Calculated properties

Within LAK, H_O in the TiN(001)/m-HfO2(010)/TiN(001) stack with 7.5 excess O per nm² (10.0 Å from the electrode's outer plane at interface 1, in the monoclinic HfO2, at a site bonded to 3 Hf, 9.4×10¹³ per cm²) (remark: one site in one model) is found to have a charge state adopted at the electrode's Fermi energy of 1 e, a defect-to-electrode electron transfer (Bader charge analysis) of 0.36 and a net atomic charge of H from Bader analysis of -0.67 e.

Within LAK, Al replacing Hf in amorphous HfO2 between ruthenium (0001) electrodes (5.5 Å from the electrode's outer plane at interface 1, in the amorphous HfO2, at a site bonded to 8 O, 10.5×10¹³ per cm²) (remark: one site in one model) is found to have a charge state adopted at the electrode's Fermi energy of -1 e, a defect-to-electrode electron transfer (Bader charge analysis) of -0.42 and a net atomic charge of Al from Bader analysis of 2.60 e.